Computed values

Zr2Pt2GaSb (I-42d), (110) surface, 6.6 Å film | PBEsol | work function Φ: 4.06 eV
orthorhombic BPd₂ (110) surface (Pnnm), d_slab = 3.5 Å | MGGAC | work function Φ: 4.51 eV
Mo₂V, (010)-oriented film, thickness ≈ 11 Å, indexed as {110} in the underlying cubic cell, Cr substituted for the outermost V | HSE06 | work function Φ: 4.52 eV
ScAl2 (P63/mmc), (10-10) surface, 9.2 Å film | r2SCAN | work function Φ: 3.68 eV